| compound | system | functional | remark | result |
|---|---|---|---|---|
| gaseous SiH3(NCO) | - | PBE0-D3(BJ) | - | Si-L bond length (L bound through H) 1.480 angstrom; Si-L bond length (L bound through N) 1.706 angstrom; intrinsic atomic orbital (IAO) charge of the central Si atom 0.83 e; net Bader charge on the Si center 2.85 e |
| second transition state in the aqueous oxidation of the Si-H bond of Si-H on the dimer of a nine-atom cage cut from Si(100) and capped with H (a cluster model of silicon) by H2O2 | 3 further explicit waters, etchant at 1 mol/L, multistep oxidation; at this point: H-O forms, Si-H breaks and O-O breaks | B3LYP-D4/C-PCM | - | d(Si–H) for the bond to the leaving group 1.550 angstrom; imag. freq. (abs. value) 556 1/cm |
| transition state for gas-phase oxidative addition of SiH4 to PtCl2(CO)2 to give PtH(SiH3)Cl2(CO)2 | singlet path | ωB97X-D3(BJ) | - | breaking silicon–hydrogen bond distance 1.61 angstrom; Mayer bond order (MBO) of the Si–H bond being broken 0.67; bond-forming Pt···Si distance 2.65 angstrom; Mayer bond order (MBO) of the Pt–Si bond being formed 0.32; bond-forming Pt···H distance 1.78 angstrom; Mayer bond order (MBO) of the Pt–H bond being formed 0.25 |
| gaseous SiHF2Br | name: bromodifluorosilane | ωB97X-D3(BJ) | - | Si-H internuclear distance 1.463 angstrom; central atom–ligand distance d(Si–F) 1.583 angstrom; Si-Br internuclear distance 2.178 angstrom; angle Br-Si-F 109 °; angle Br-Si-H 112 °; θ_F-Si-F 108 ° |
| the intermediate in the aqueous cleavage of the Si-H bond of Si(OSiH3)3-H (a cluster model of silicon's native oxide) by HF | 3 further explicit waters, etchant at 1 mol/L, associative path; at this point: adduct | B3LYP-D4/C-PCM | - | d(Si–H) for the bond to the leaving group 1.477 angstrom; new-bond length d(Si–F) 1.752 angstrom; angle between the newly formed bond and the leaving-group bond 89 ° |
| the transition state of the gas-phase ligand exchange MoH2Cp2 + SiH2I2 → MoHCp2I + SiH3I | singlet path | ωB97X-D3(BJ) | - | bond-forming Si···H distance 1.48 angstrom; Mayer bond order (MBO) of the Si–H bond being formed 0.75 |
| the intermediate in the aqueous cleavage of the Si-H bond of SiF3-H by OH⁻ | 3 further explicit waters, etchant at 1 mol/L, associative path; at this point: adduct | B3LYP-D4/C-PCM | - | d(Si–H) for the bond to the leaving group 1.479 angstrom; new-bond length d(Si–O) 1.670 angstrom; angle between the newly formed bond and the leaving-group bond 125 ° |
| second intermediate in the aqueous cleavage of the Si-H bond of SiH(SiH3)2-H (a cluster model of silicon) by OH⁻ | 3 further explicit waters, etchant at 1 mol/L, associative path; at this point: with the bond broken and a new group on the center | B3LYP-D4/C-PCM | - | d(Si–H) for the bond to the leaving group 3.449 angstrom; new-bond length d(Si–O) 1.653 angstrom; angle between the newly formed bond and the leaving-group bond 37 ° |
| vapor-phase conversion of SiHCl3 and SiH3N(CH3)2 into SiCl3N(CH3)2 and SiH4 by exchange of ligands | - | ωB97X-D3(BJ) | - | internuclear separation of the reacting Si–H bond in the first reactant 1.47 angstrom; MBO of the reacting Si–H bond in reactant 1 0.94; first reactant's Hirshfeld charge on silicon 0.35 e; length of the reacting Si–N bond in the second reactant 1.72 angstrom; Mayer bond order (MBO) of the reactive Si–N bond in the second reactant 1.11; Si Hirshfeld charge (reactant 2) 0.34 e |
| second transition state in the aqueous oxidation of the Si-H bond of Si(NH2)3-H (a cluster model of hydrogen-rich nitride or polysilazane) by peracetic acid | 3 further explicit waters, etchant at 1 mol/L, multistep oxidation; at this point: H-O forms, Si-H breaks and O-O breaks | B3LYP-D4/C-PCM | - | d(Si–H) for the bond to the leaving group 1.588 angstrom; imag. freq. (abs. value) 619 1/cm |
| transition state for gas-phase oxidative addition of SiH4 to MoCl4 to give MoH(SiH3)Cl4 | singlet path | ωB97X-D3(BJ) | - | breaking silicon–hydrogen bond distance 1.88 angstrom; Mayer bond order (MBO) of the Si–H bond being broken 0.21; bond-forming Mo···Si distance 2.53 angstrom; Mayer bond order (MBO) of the Mo–Si bond being formed 0.80; bond-forming Mo···H distance 1.67 angstrom; Mayer bond order (MBO) of the Mo–H bond being formed 0.69 |
| gaseous SiHCl2⁻ | singlet, anion of: dichlorosilyl radical | ωB97X-D3(BJ) | - | Si-H internuclear distance 1.529 angstrom; central atom–ligand distance d(Si–Cl) 2.212 angstrom; θ_Cl-Si-Cl 99 °; angle Cl-Si-H 93 ° |
| the reactant complex of the gas-phase ligand exchange SiH2Cl2 + Al(C2H5)3 → SiHCl2CH2CH3 + AlH(C2H5)2 | singlet | ωB97X-D3(BJ) | - | interatomic distance R(Si-H) for the bond cleaved during the reaction 1.47 angstrom; Si-H Mayer bond order (bond broken by the reaction) 0.94; interatomic distance R(Al-C) for the bond cleaved during the reaction 1.97 angstrom; Al-C Mayer bond order (bond broken by the reaction) 1.00; r_Si–C (bond formed during the reaction) 3.45 angstrom; Si-C Mayer bond order (bond formed by the reaction) 0.02 |
| gaseous SiHF2Cl⁻ | doublet, anion of: chlorodifluorosilane | ωB97X-D3(BJ) | the ion is at best metastable | Si-H internuclear distance 1.499 angstrom; length of the shortest bond between central Si and ligand F 1.639 angstrom; max. central atom-ligand distance d(Si-F) 1.686 angstrom; Si-Cl internuclear distance 2.351 angstrom; narrowest Cl–Si–F angle 93 °; maximum bond angle θ(Cl-Si-F) 165 ° |
| the gas-phase oxidative addition Ru(CH2CHCHCH2)(CO)2 + SiH2Cl2 → RuH(CH2CHCHCH2)(SiHCl2)(CO)2 | - | ωB97X-D3(BJ) | a species has a lower, rearranged form; the path may end in a higher isomer of the product | product Si-H distance for the bond that was broken 3.97 angstrom; Mayer bond order between the formerly bonded Si and H atoms in the product 0.00; Ru–Si internuclear separation for the product's new bond 2.40 angstrom; MBO(Ru–Si) for the new bond in the product 0.81; Ru–H internuclear separation for the product's new bond 1.63 angstrom; MBO(Ru–H) for the new bond in the product 0.74 |
| gaseous SiH3(iPr) | name: isopropylsilane | ωB97X-D3(BJ) | - | central atom–ligand distance d(Si–H) 1.489 angstrom; central atom–ligand distance d(Si–C) 1.878 angstrom; narrowest C–Si–H angle 110 °; maximum bond angle θ(C-Si-H) 111 °; smallest ∠(H–Si–H) 108 °; ∠(H–Si–H)_max 109 ° |